Q: What does PW91 give for GaAlSbBi [P3m1, No. 156] (ε_biax = +1.5% in the (0001) plane) (remark: without LO-TO splitting)?
A: The top zone-centre optical mode is 296 1/cm.